{"compound": "B2PV5", "space_group": "I4/mcm, #140", "system": "neutral H in an interstitial position, 32-atom cell", "method": "HSE", "D(E) averaged from about 0.4 eV below to about 0.4 eV above EF [states/eV per atom]": 0.261}
{"compound": "Ba3MgO", "space_group": "Pm-3m, #221", "method": "r²SCAN", "D(E) averaged from about 0.4 eV below to about 0.4 eV above EF [states/eV per atom]": 0.867}
{"compound": "Pt4Pd3Ni", "space_group": "C2/m", "system": "neutral Pd vacancy (next to 2 Ni, 2 Pd and 8 Pt), 32-atom cell", "method": "r²SCAN", "D(E) averaged from about 0.4 eV below to about 0.4 eV above EF [states/eV per atom]": 1.169, "degree of spin polarisation around EF [%]": -17.88, "total spin moment per cell [μB]": 10.38, "highest spin moment of any atom [μB]": 1.235}
{"compound": "BLaNiRh2", "space_group": "P2/m, #10", "method": "GGA-PBEsol", "D(E) averaged from about 0.4 eV below to about 0.4 eV above EF [states/eV per atom]": 0.229}
{"compound": "CoIr2V", "space_group": "P4/mmm, #123", "system": "neutral Ir on the vanadium site, 32-atom cell", "method": "r²SCAN", "D(E) averaged from about 0.4 eV below to about 0.4 eV above EF [states/eV per atom]": 0.760}
{"compound": "B2 CoSi", "method": "HSE", "D(E) averaged from about 0.4 eV below to about 0.4 eV above EF [states/eV per atom]": 0.104, "degree of spin polarisation around EF [%]": 46.60, "highest spin moment of any atom [μB]": 1.085}
{"compound": "antiperovskite Sc3InN", "space_group": "Pm-3m", "method": "PBEsol+SOC", "D(E) averaged from about 0.4 eV below to about 0.4 eV above EF [states/eV per atom]": 0.469}
{"compound": "SnSi4CGe4", "space_group": "I-4m2", "system": "neutral Si-on-C antisite, 50-atom cell", "method": "GFN1-xTB (tight binding)", "D(E) averaged from about 0.4 eV below to about 0.4 eV above EF [states/eV per atom]": 0.169}
{"compound": "HfAuIn", "space_group": "P-6m2", "system": "Mg substituting for In, 1 in 12", "method": "TM", "remark": "doubtful: the cells may differ in a second way, such as a distortion that only some of them made, so their differences needn't come from the stated change", "D(E) averaged from about 0.4 eV below to about 0.4 eV above EF [states/eV per atom]": 0.502}
{"compound": "NbSe3TeW", "space_group": "P3m1, #156", "system": "As-on-Te substitution (site 2 of 2), 1 in 6", "method": "r²SCAN+rVV10", "D(E) averaged from about 0.4 eV below to about 0.4 eV above EF [states/eV per atom]": 0.543}
{"compound": "GeIr4La2Sn3", "space_group": "P-4m2, #115", "method": "r²SCAN", "D(E) averaged from about 0.4 eV below to about 0.4 eV above EF [states/eV per atom]": 0.517}
{"compound": "AlB2-type B2U", "system": "Nb-on-U substitution, 1 in 12", "method": "r²SCAN-L", "D(E) averaged from about 0.4 eV below to about 0.4 eV above EF [states/eV per atom]": 0.962}
{"compound": "Al4Co3Pt", "space_group": "P4/mmm, #123", "system": "Ir-on-Co substitution (site 3 of 3), 1 in 12", "method": "HISS", "D(E) averaged from about 0.4 eV below to about 0.4 eV above EF [states/eV per atom]": 0.206}
{"compound": "BaNi4O8", "space_group": "R-3m, #166", "method": "r²SCAN", "D(E) averaged from about 0.4 eV below to about 0.4 eV above EF [states/eV per atom]": 0.491, "degree of spin polarisation around EF [%]": 85.19, "highest spin moment of any atom [μB]": 1.083}
{"compound": "HfTi7C2N2", "space_group": "Pmm2", "system": "P substituting for C (site 2 of 2), 1 in 8", "method": "r²SCAN+SOC", "D(E) averaged from about 0.4 eV below to about 0.4 eV above EF [states/eV per atom]": 0.528}
{"compound": "OSc2Y2", "space_group": "P4/mmm, #123", "system": "Zr-on-Sc substitution (12-fold site), 1 in 12", "method": "r²SCAN", "D(E) averaged from about 0.4 eV below to about 0.4 eV above EF [states/eV per atom]": 1.050}